Simulation summary

## KPbPS<sub>4</sub>(100) slab (Pnma, No. 62)
r2SCAN+rVV10 results
ionisation energy: 4.52 eV

## arsenic triselenide(100) slab (C2/m, No. 12)
r2SCAN+rVV10 results
ionisation energy: 5.29 eV

## SbSiTe3(0001) surface (R-3)
PBEsol results
ionisation energy: 4.75 eV

## Ga<sub>2</sub>AlN<sub>3</sub>(100) slab (Cmc2<sub>1</sub>, No. 36)
r2SCAN results
ionisation energy: 6.15 eV

## zinc-blende copper(I) chloride(110) slab
r2SCAN results
ionisation energy: 5.33 eV

## cubic BaF2 (Fm-3m), (111) surface
r2SCAN results
ionisation energy: 7.64 eV

## MgCd<sub>3</sub>S<sub>4</sub>(010) slab (Pmn2<sub>1</sub>, No. 31)
r2SCAN+rVV10 results
ionisation energy: 6.45 eV

## InTaO3 (C2/m), (001) surface
r2SCAN+rVV10 results
ionisation energy: 5.19 eV